Calculated properties

- TaVS5 (space group Cmmm): r2SCAN density of states within about 0.4 eV of the Fermi level 0.549 states/eV per atom
- Ge5C7 (space group P3m1), under 2 GPa: r2SCAN+rVV10 density of states within about 0.4 eV of the Fermi level 0.138 states/eV per atom
- LiMoPO5 (space group Pnma), +1% biaxial strain in the (100) plane, other dimensions held: LDA density of states within about 0.4 eV of the Fermi level 0.276 states/eV per atom, spin polarisation near the Fermi level 11.01 %, largest spin moment on one atom 0.742 μB, energy relative to the unstrained cell 2.252 meV/atom, mean in-plane stress, positive in tension 3.172 GPa
- RuCo3Si8 (space group C2/m), under 3 GPa: PBEsol density of states within about 0.4 eV of the Fermi level 0.395 states/eV per atom
- ordered W0.5Mo0.5N (space group P-3m1): r2SCAN (remark: doubtful: the cells may differ in a second way, such as a distortion that only some of them made, so their differences needn't come from the stated change) density of states within about 0.4 eV of the Fermi level 0.453 states/eV per atom, energy relative to the Cm order 26.11 meV/atom
- ZrCo6Ge3Si3 (space group P-6m2), -0.8% axial strain in the [1-100] direction: LAK density of states within about 0.4 eV of the Fermi level 0.505 states/eV per atom
- WTa3Se4Te4 (space group P3m1): rVV10 (remark: doubtful) density of states within about 0.4 eV of the Fermi level 0.599 states/eV per atom
- RbZrFeAs2 (space group I-4m2), ferromagnetic configuration: LDA density of states within about 0.4 eV of the Fermi level 0.655 states/eV per atom, spin polarisation near the Fermi level -68.95 %, largest spin moment on one atom 2.696 μB
- CuNi2O3 (space group C2/m), -1.6% axial strain in the [001] direction: PBEsol (remark: doubtful) density of states within about 0.4 eV of the Fermi level 0.473 states/eV per atom
- In3Al3N4P2 (space group Cm): PBEsol density of states within about 0.4 eV of the Fermi level 0.080 states/eV per atom
- Sb3B5N8 (space group Pmm2), constrained to the Al3B5N8 lattice: vdW-DF-cx density of states within about 0.4 eV of the Fermi level 0.244 states/eV per atom
- Hf5Nb2N7 (space group C2/m), constrained to the Ti5Nb2N7 lattice: r2SCAN density of states within about 0.4 eV of the Fermi level 0.232 states/eV per atom
- W2SO9 (space group Cmmm), under 1.5 GPa: BLYP density of states within about 0.4 eV of the Fermi level 0.253 states/eV per atom
- scandium dodecaboride (ScB12) (space group Fm-3m), -0.75% (110) biaxial strain: PBE (remark: doubtful) density of states within about 0.4 eV of the Fermi level 0.079 states/eV per atom
- Nb3MoSe8 (space group Pmm2), +3% (010) biaxial strain: LDA (remark: doubtful: the k-mesh, or the interpolation on it, may be too coarse) density of states within about 0.4 eV of the Fermi level 0.629 states/eV per atom
- ordered MoS1.5Te0.5 (space group Ima2), constrained to the Sn2S3Te lattice: PBEsol density of states within about 0.4 eV of the Fermi level 0.760 states/eV per atom, spin polarisation near the Fermi level -0.06 %, largest spin moment on one atom 0.373 μB
- TiTa3O8 (space group P4/mmm): PBE+rVV10L+U density of states within about 0.4 eV of the Fermi level 0.660 states/eV per atom, spin polarisation near the Fermi level 32.06 %, largest spin moment on one atom 1.338 μB
- TaSi3C4 (space group P3m1), +1.6% axial strain in the [11-20] direction: PBEsol density of states within about 0.4 eV of the Fermi level 0.154 states/eV per atom, energy relative to the unstrained cell 3.058 meV/atom, uniaxial stress, positive in tension 5.836 GPa
- ordered MoSi0.5Ge1.5 (space group Pm): PW91 density of states within about 0.4 eV of the Fermi level 0.147 states/eV per atom
- TaSiC2 (space group P3m1): r2SCAN density of states within about 0.4 eV of the Fermi level 0.279 states/eV per atom
- TlTi5S8 (space group C2/m), -2.4% biaxial strain in the (001) plane: r2SCAN density of states within about 0.4 eV of the Fermi level 0.561 states/eV per atom, energy relative to the unstrained cell 9.774 meV/atom, mean in-plane stress, positive in tension -3.494 GPa
- BaSr2Co3O6 (space group C2): revPBE density of states within about 0.4 eV of the Fermi level 0.496 states/eV per atom, spin polarisation near the Fermi level -93.88 %, largest spin moment on one atom 2.280 μB
- ordered Si3.5Ge0.5C3 (space group R3m), under 8 GPa: LDA (remark: doubtful: the k-mesh, or the interpolation on it, may be too coarse) density of states within about 0.4 eV of the Fermi level 0.140 states/eV per atom
- Sn2Si4C3Ge3 (space group P3m1): r2SCAN+rVV10 density of states within about 0.4 eV of the Fermi level 0.178 states/eV per atom